- MoSiC$_2$ in R3m, neutral Si vacancy ($\mathrm{V_{Si}}$), supercell of 28 atoms: r²SCAN (remark: doubtful: the average over energy may be far from the value at the Fermi level itself, and can even change the other way) D(E) averaged from about 0.4 eV below to about 0.4 eV above E$_F$ 0.368 states/eV per atom
- HfSnS2Te2 in P3m1, neutral Te-on-S antisite (next to 3 Hf), 24-atom cell: HSE06+D3(BJ) D(E) averaged from about 0.4 eV below to about 0.4 eV above E$_F$ 0.133 states/eV per atom
- AuNi$_4$Sc in F$\bar{4}$3m: r²SCAN D(E) averaged from about 0.4 eV below to about 0.4 eV above E$_F$ 0.988 states/eV per atom
- Sc$_8$CAs$_3$S$_3$ in R$\bar{3}$m, P-on-As substitution ($\mathrm{P_{As}}$), 1 out of 6: HISS D(E) averaged from about 0.4 eV below to about 0.4 eV above E$_F$ 0.392 states/eV per atom
- MoZr$_4$HfN$_6$ in P3m1: HSE D(E) averaged from about 0.4 eV below to about 0.4 eV above E$_F$ 0.297 states/eV per atom
- Mn$_3$Ge in Pm$\bar{3}$m, Pt-on-Ge substitution ($\mathrm{Pt_{Ge}}$), 1 out of 8: r²SCAN D(E) averaged from about 0.4 eV below to about 0.4 eV above E$_F$ 0.774 states/eV per atom, spin polarization ratio near the Fermi energy -38.93 %, net magnetic moment of the simulation cell (spin only) 79.88 μ_B, largest on-site spin moment 3.499 μ_B
- In$_4$AgCu$_3$Zr$_2$Hf$_2$Mg$_4$ in Cmm2: BEEF-vdW (remark: doubtful) D(E) averaged from about 0.4 eV below to about 0.4 eV above E$_F$ 0.501 states/eV per atom
- RuB in Immm: r²SCAN+SOC D(E) averaged from about 0.4 eV below to about 0.4 eV above E$_F$ 0.313 states/eV per atom